{"formula": "Mo(110) surface with a 1/2 ML (2×1) oxygen overlayer in threefold sites", "case": "N atom (bonded to 2 C and Hf; one of 2 alike) of intact adsorbed Hf(NEtMe)4, surface concentration Γ = 0.55 nm⁻²", "xc": "PBEsol ΔSCF on r2SCAN+rVV10 geometries", "remark": "not checked against measurements; at best metastable, as a reacted form is lower", "core-level N 1s binding-energy shift (relative to N bonded to 2 C and Hf in gaseous Hf(NEtMe)4, after adding the adsorbate-free surface's work function) [eV]": -0.30}
{"formula": "bare TiO2 anatase (101) surface", "case": "N atom (bonded to H and 2 C, and to Ti of the surface) of intact adsorbed HNMe2, surface concentration Γ = 0.86 nm⁻²", "xc": "HSE06 ΔSCF on r2SCAN+rVV10 geometries", "remark": "not checked against measurements", "core-level N 1s binding-energy shift relative to N bonded to H and 2 C in gaseous HNMe2 [eV]": 0.65}
{"formula": "h-BN", "sg": "No. 194", "case": "Si at the B position complexed with Al at the B position (SiB–AlB), at the measured lattice, charge +1, atom: N with 1 B at 1.41 Å, 1 Si at 1.63 Å and 1 Al at 1.77 Å, 1.6 Å from the defect", "xc": "r2SCAN ΔSCF", "remark": "such values missed their lab check", "N 1s BE shift vs. pristine crystal [eV]": -0.36, "initial-state component of the nitrogen 1s XPS chemical shift, referenced to the defect-free host [eV]": -0.30, "screening contribution to the N 1s binding-energy shift with respect to the pristine crystal [eV]": -0.06}
{"formula": "wurtzite AlN", "sg": "No. 186", "case": "Ti at the Al position complexed with Ga at the Al position (TiAl–GaAl), charge +1, atom: N with 2 Al at 1.91 Å, 1 Ti at 1.92 Å and 1 Ga at 1.99 Å, 1.9 Å from the defect", "xc": "HSE06 ΔSCF on r2SCAN geometries", "remark": "such values missed their lab check", "N 1s BE shift vs. pristine crystal [eV]": 0.88}
{"formula": "bare, unpassivated (001) surface of the C54 polymorph of TiSi2", "case": "N atom (in C2H6N; bonded to 2 C, and to Ti of the surface) of reacted Ta(NMe2)5 (split into C8H24N4Ta (on Si and Ti) and C2H6N (on Ti)), surface concentration Γ = 0.64 nm⁻²", "xc": "r2SCAN ΔSCF on r2SCAN+rVV10 geometries", "remark": "not checked against measurements; the thin slab distorts; the surface is metastable, as it has a lower form; other products may be lower", "core-level N 1s binding-energy shift (relative to N bonded to 2 C and Ta in gaseous Ta(NMe2)5, a mean over 5 such atoms, after adding the adsorbate-free surface's work function) [eV]": -1.48, "initial-state part of the N 1s shift (relative to N bonded to 2 C and Ta in gaseous Ta(NMe2)5, a mean over 5 such atoms, after adding the adsorbate-free surface's work function) [eV]": 0.73, "final-state (screening) part of the N 1s shift (relative to N bonded to 2 C and Ta in gaseous Ta(NMe2)5, a mean over 5 such atoms, after adding the adsorbate-free surface's work function) [eV]": -2.21}
{"formula": "hydroxyl-terminated monoclinic HfO2 (-111) (terminal OH: 2.3 nm⁻², bridging OH: 2.3 nm⁻², H2O: 2.3 nm⁻²)", "case": "N atom (in C8H26N4Zr; bonded to 2 C and Zr; one of 2 alike) of reacted Zr(NMe2)4 (turned into C8H26N4Zr (with H2 from the slab, on O)), surface concentration Γ = 0.76 nm⁻²", "xc": "r2SCAN ΔSCF on r2SCAN+rVV10 geometries", "remark": "not checked against measurements; other products may be lower", "N 1s core-level shift relative to N bonded to 2 C and Zr in gas-phase Zr(NMe2)4 [eV]": 0.63, "initial-state component of the N 1s chemical shift with respect to nitrogen bonded to 2 C and one Zr in gaseous tetrakis(dimethylamino)zirconium [eV]": 1.47, "core-hole screening contribution to the nitrogen 1s shift relative to N bonded to 2 C and Zr in gaseous Zr(NMe2)4 [eV]": -0.84}
{"formula": "alpha-quartz SiO2(0001) bearing 9.7 geminal silanol groups per square nanometer", "case": "N atom (in C11H25HfN3; bonded to 2 C and Hf) of reacted HfCp(NMe2)3 (turned into C11H25HfN3 (with H2 from the slab, on O)), surface concentration Γ = 0.70 nm⁻²", "xc": "PBEsol ΔSCF on r2SCAN+rVV10 geometries", "remark": "not checked against measurements; other products may be lower", "N 1s binding-energy shift relative to gas-phase HfCp(NMe2)3 (N bonded to 2 C and Hf), averaged over 3 atoms of this kind [eV]": 1.03}
{"formula": "Si3N4 with an overlayer of SiO2", "case": "N atom (bonded to 1 H at 1.01 Å and 2 Si at 1.70 to 1.74 Å; 5.1 Å from the defect's centre; 2.9 Å into the amorphous Si3N4 from the other interface) at an N vacancy (charge -3; 5.8 Å into the amorphous Si3N4 from the interface) in a stack", "xc": "r2SCAN ΔSCF on HSE06 geometries", "remark": "atoms' shifts narrowly missed their lab check; one small model of the interface; atoms move off their sites; a lower structure may be missing", "N 1s core-level shift relative to the same atom in the defect-free structure [eV]": -0.67}
{"formula": "gaseous methylamine (MeNH2)", "case": "N atom (bonded to 2 H and C), isolated molecule", "xc": "all-electron r2SCAN ΔSCF on r2SCAN+rVV10 geometries", "N 1s CLS relative to N coordinated to 3 H in an isolated NH3 molecule [eV]": -0.42}
{"formula": "4H-SiC(0001) surface functionalized with one OH at each top-layer Si site", "case": "N atom (bonded to 2 C and Zr; accepting an H bond from O; one of 4 alike) of intact adsorbed Zr(NMe2)4, surface concentration Γ = 1.02 nm⁻²", "xc": "HSE06 ΔSCF on r2SCAN+rVV10 geometries", "remark": "not checked against measurements; an idealized termination; at best metastable, as a reacted form is lower", "N 1s core-level shift relative to N bonded to 2 C and Zr in gas-phase Zr(NMe2)4 [eV]": -0.18}
{"formula": "Si3N4/Al0.25Ga0.75N (polar faces)", "case": "N atom (bonded to 2 Al at 1.80 to 1.81 Å and 1 Ga at 1.84 Å; 0.0 Å from the defect's centre; 0.9 Å into the Al0.25Ga0.75N from the interface at the N face (000-1) of Al0.25Ga0.75N) at an N dangling bond (backed by two Al and one Ga) (charge -1; 0.9 Å into the Al0.25Ga0.75N from the interface at the N face (000-1) of Al0.25Ga0.75N) in a stack", "xc": "HSE06 ΔSCF", "remark": "atoms' shifts narrowly missed their lab check; one small model of the interface", "N 1s core-level shift (CLS) from the mean binding energy inside the Al0.25Ga0.75N in the absence of the defect [eV]": -1.96}
{"formula": "pristine Al(111)", "case": "N atom (bonded to 2 C and Zr, and to Al of the surface; one of 2 alike) of intact adsorbed Zr(NMe2)4, surface concentration Γ = 0.91 nm⁻²", "xc": "PBEsol ΔSCF on r2SCAN+rVV10 geometries", "remark": "not checked against measurements", "N 1s BE shift (adsorbate-free surface WF added, ref. N bonded to 2 C and Zr in TDMAZ gas) [eV]": -0.14}
{"formula": "sandwich of non-crystalline Al2O3 between TaN(001) slabs (oxygen content raised by 4.8 atoms per nm²)", "case": "N atom (bonded to 5 Ta at 2.10 to 2.20 Å; 3.0 Å from the defect's centre; in the electrode's outer plane) at C on O's site (2.1 Å into the amorphous Al2O3 from the electrode's outer plane) in a stack", "xc": "LAK ΔSCF on r2SCAN geometries", "remark": "atoms' shifts narrowly missed their lab check; one small model of the interface; the stack has a lower, rebuilt form", "N 1s core-level shift relative to the same atom in the defect-free structure [eV]": -0.49}
{"formula": "pristine Ni(111)", "case": "N atom (in C6H18N3Ti; bonded to 2 C and Ti; one of 2 alike) of the adsorbed product of the step Ti(NMe2)4 → Ti(NMe2)3* + NMe2*, surface concentration Γ = 1.20 nm⁻²", "xc": "RPBE ΔSCF on r2SCAN+rVV10 geometries", "remark": "not checked against measurements; the product may have lower forms; the hole is probably overscreened in this small cell", "N 1s binding energy shift with respect to N bound to 2 C and one Ti in gas-phase TDMAT (work function of the adsorbate-free surface added) [eV]": -0.04}
{"formula": "pristine Ir(111)", "case": "N atom (bonded to 2 C and Ta; N-C 1.45 to 1.47 Å, N-Ta 2.06 Å) of intact adsorbed Ta(NMe2)5, surface concentration Γ = 0.98 nm⁻²", "xc": "PBEsol ΔSCF on r2SCAN+rVV10 geometries", "remark": "not checked against measurements; partly dissociated, with a bond stretched by over 18%", "core-level N 1s binding-energy shift (relative to N bonded to 2 C and Ta in gaseous Ta(NMe2)5, a mean over 5 such atoms, after adding the adsorbate-free surface's work function) [eV]": 0.52}
{"formula": "pristine Cu(111)", "case": "N atom (in H3N2; bonded to 2 H and N, and to Cu of the surface) of the adsorbed product of the step N2H4 → NHNH2* + H* (N2H4 dissociates at a bond to H), surface concentration Γ = 1.14 nm⁻²", "xc": "RPBE ΔSCF on r2SCAN+rVV10 geometries", "remark": "not checked against measurements; the product may have lower forms", "N 1s CLS (reference: N bonded to 2 H and N in N2H4 gas, adsorbate-free surface WF added) [eV]": -1.08}
{"formula": "wurtzite GaN", "case": "interstitial Li atom complexed with Sc at the Ga position (Li_{i}–Sc_{Ga}), charge +1, atom: N with 1 Li at 1.90 Å, 3 Ga at 1.98 to 2.00 Å and 1 Sc at 2.08 Å, 1.9 Å from the defect", "xc": "PBEsol ΔSCF on r2SCAN geometries", "remark": "such values missed their lab check", "N 1s BE shift vs. pristine crystal [eV]": 0.17}
{"formula": "bare cubic TaN(100), distorted", "case": "N atom (bonded to 2 C and Hf, and to Ta of the surface; N-C 1.47 Å, N-Hf 2.29 Å, N-surface Ta 2.30 Å; one of 2 alike) of intact adsorbed Hf(NMe2)4, coverage 0.65 per nm²", "xc": "PBEsol ΔSCF on r2SCAN+rVV10 geometries", "remark": "not checked against measurements; the thin slab distorts; the surface is metastable, as it has a lower form; the slab is probably too thin, so it may be 0.4 eV off; the hole is probably overscreened in this small cell", "N 1s CLS (reference: N bonded to 2 C and Hf in gaseous Hf(NMe2)4, adsorbate-free surface WF added) [eV]": -0.37}
{"formula": "SiO2 on the polar faces of Al0.25Ga0.75N", "case": "N atom (bonded to 1 Al at 1.87 Å and 3 Ga at 1.92 to 1.95 Å; 3.1 Å from the defect's centre; 3.9 Å into the Al0.25Ga0.75N from the interface at the metal face (0001) of Al0.25Ga0.75N) at a Ga dangling bond (backed by three N) with Si in place of the Ga (charge +1; spin moment 1 μB; 0.8 Å into the Al0.25Ga0.75N from the interface at the metal face (0001) of Al0.25Ga0.75N) in a stack", "xc": "HSE06 ΔSCF", "remark": "atoms' shifts narrowly missed their lab check; one small model of the interface; the mean of any spin-split line", "N 1s core-level shift relative to the same atom in the defect-free structure [eV]": 0.50}
{"formula": "pseudomorphic Al0.25Ga0.75N/GaN(0001)", "case": "N atom (bonded to 4 Ga at 1.91 to 1.96 Å; 3.2 Å from the defect's centre; 1.6 Å into the GaN from the interface at the Ga face (0001) of GaN) at an N vacancy with added O (charge +1; 1.6 Å into the GaN from the interface at the Ga face (0001) of GaN) in a stack", "xc": "r2SCAN ΔSCF on HSE06 geometries", "remark": "atoms' shifts narrowly missed their lab check; one small model of the interface; the alloy is an ordered stand-in", "N 1s core-level shift relative to the same atom in the defect-free structure [eV]": 0.46}
{"formula": "unfunctionalized (10-10) face of ZnO in the wurtzite structure", "case": "N atom (in C2H6N; bonded to 2 C, and to 2 Zn of the surface) of the adsorbed product of the step Zr(NMe2)4 → Zr(NMe2)3* + NMe2*, surface concentration Γ = 0.75 nm⁻²", "xc": "HSE06 ΔSCF on r2SCAN+rVV10 geometries", "remark": "not checked against measurements; the product may have lower forms", "N 1s core-level shift relative to N bonded to 2 C and Zr in gas-phase Zr(NMe2)4 [eV]": 0.27}
{"formula": "clean β-Si3N4(0001) surface", "case": "N atom (in C8H21N2Si; bonded to 2 C and Si) of reacted SiH2(NEt2)2 (split into C8H21N2Si (on N and Si) and H (on Si)), surface concentration Γ = 0.67 nm⁻²", "xc": "PBEsol ΔSCF on r2SCAN+rVV10 geometries", "remark": "not checked against measurements; the surface is metastable, as it has a lower form; other products may be lower", "core-level N 1s binding-energy shift relative to N bonded to 2 C and Si in gaseous SiH2(NEt2)2 [eV]": 1.01}
{"formula": "pristine Rh(111)", "case": "N atom (in NH; bonded to H, and to 3 Rh of the surface) of the adsorbed product of the step NH2* → NH* + H* (earlier: NH2 is adsorbed alone), surface concentration Γ = 1.01 nm⁻²", "xc": "r2SCAN ΔSCF on r2SCAN+rVV10 geometries", "remark": "not checked against measurements; the product may have lower forms", "shift in N 1s core ionisation energy (binding energy plus adsorbate-free surface work function) relative to nitrogen attached to 3 H in NH3 gas [eV]": -2.81, "nitrogen 1s chemical shift (initial-state part, relative to nitrogen bonded to 3 H in NH3 vapour, after adding the work function of the surface without adsorbates) [eV]": 2.79, "final-state (FS) term of the N 1s CLS (ref. N bound to 3 H in NH3 gas, adsorbate-free surface WF added) [eV]": -5.60}
{"formula": "bare α-Al2O3(0001)", "case": "N atom (bonded to H, C and Si, and to Al of the surface; one of 2 alike) of intact adsorbed SiH2(NHtBu)2, coverage 0.73 per nm²", "xc": "PBEsol ΔSCF on r2SCAN+rVV10 geometries", "remark": "not checked against measurements; partly dissociated, with a bond stretched by over 18%; a bond of the surface opens", "core-level N 1s binding-energy shift (relative to N bonded to H, C and Si in gaseous SiH2(NHtBu)2) [eV]": -0.12}